Calculated properties

compound	symmetry	functional	result
K5AsS4F2	Amm2	r2SCAN+rVV10 shifted to the HSE06 gap	index of refraction along a at a wavelength of 589 nm 1.81; index of refraction for b-polarized light (589 nm) 1.80; index of refraction for c-polarized light (589 nm) 1.82
trigonal Ca2IBr3	P-3m1	r2SCAN+rVV10 shifted to the HSE06 gap	n_o(589 nm) 1.85; index of refraction for c-polarized light (589 nm) 1.82
trigonal CsAlSe2O8	P-3	r2SCAN shifted to the HSE06 gap	n_o(589 nm) 1.67; index of refraction for c-polarized light (589 nm) 1.65
hexagonal RbCaCO3F	P-62m	r2SCAN shifted to the HSE06 gap	n_o(589 nm) 1.58; index of refraction for c-polarized light (589 nm) 1.48
monoclinic Re2OF8	C2/m	r2SCAN+rVV10 shifted to the HSE06 gap	index of refraction at 589 nm almost perpendicular to the ab-plane 2.44; index of refraction for b-polarized light (589 nm) 1.88; principal refractive index at 589 nm (4° from a) 2.05
triclinic CaMo2O11Se2	P-1	r2SCAN+rVV10 shifted to the HSE06 gap	refractive index at 589 nm normal to the ac plane 2.03; RI at 589 nm (8° from the c axis) 2.20; principal refractive index at 589 nm (14° from a) 2.24
orthorhombic GdPoI	Pmmn	r2SCAN+rVV10 shifted to the HSE06 gap	index of refraction along a at a wavelength of 589 nm 3.16; index of refraction for b-polarized light (589 nm) 3.57; index of refraction for c-polarized light (589 nm) 2.78
triclinic BiK2HCl6	P1	r2SCAN shifted to the HSE06 gap with spin–orbit coupling	principal refractive index at 589 nm (43° from a) 1.83; RI at 589 nm (41° from the c axis) 1.85; 589 nm refractive index along an indicatrix axis inclined at 42° to b 1.92
tetragonal intermetallic Nb2FePdSn2	I-42d	r2SCAN shifted to the HSE06 gap	n_o(589 nm) 6.17; index of refraction for c-polarized light (589 nm) 7.54
NaCr2Cl6	C2/m	r2SCAN+U shifted to the HSE06 gap	index of refraction for b-polarized light (589 nm) 1.73; index of refraction at 589 nm almost perpendicular to the ab-plane 1.91; principal refractive index at 589 nm (5° from a) 2.00
Ca2AmSbO6	Pc	r2SCAN shifted to the HSE06 gap	index of refraction for b-polarized light (589 nm) 1.90; RI at 589 nm (12° from the c axis) 1.91; principal refractive index at 589 nm (23° from a) 1.92
monoclinic La3CBr5	C2/c	r2SCAN+rVV10 shifted to the HSE06 gap	RI at 589 nm (47° from the c axis) 2.29; index of refraction for b-polarized light (589 nm) 2.32; principal refractive index at 589 nm (30° from a) 2.37
triclinic tin molybdenum fluoride (SnMoF6)	P-1	r2SCAN+U shifted to the HSE06 gap	refractive index at 589 nm nearly parallel to a* 1.75; RI at 589 nm (46° from the c axis) 1.79; 589 nm refractive index along an indicatrix axis inclined at 44° to b 1.92
orthorhombic SrRb2I3Br	Immm	r2SCAN shifted to the HSE06 gap with spin–orbit coupling	index of refraction along a at a wavelength of 589 nm 1.74; index of refraction for b-polarized light (589 nm) 1.76; index of refraction for c-polarized light (589 nm) 1.77
monoclinic AgZn3C4O12	C2	r2SCAN shifted to the HSE06 gap	principal refractive index at 589 nm (47° from a) 1.36; RI at 589 nm (26° from the c axis) 1.59; index of refraction for b-polarized light (589 nm) 1.59
monoclinic scandium titanium oxide (ScTi2O5)	Cc	r2SCAN+U shifted to the HSE06 gap	RI at 589 nm (15° from the c axis) 1.83; index of refraction for b-polarized light (589 nm) 2.27; principal refractive index at 589 nm (36° from a) 2.82